formula	space group	case	functional	defect formation enthalpy ΔH<sub>f</sub> [eV]
Heusler LiPd<sub>2</sub>Ge	Fm-3m	neutral Ge-site vacancy, 32-atom supercell, referenced to the pure elements	PBEsol	2.35
tetragonal YSi<sub>2</sub>TaO<sub>8</sub>	I-4m2	neutral Si-site vacancy (site 2 of 2), 36-atom supercell, referenced to the pure elements	PBEsol	10.99